Calculated properties

SrLaNi2N2 (space group P-4m2)
functional: GGA-PBEsol
mean atomic volume: 16.1 Å³ per atom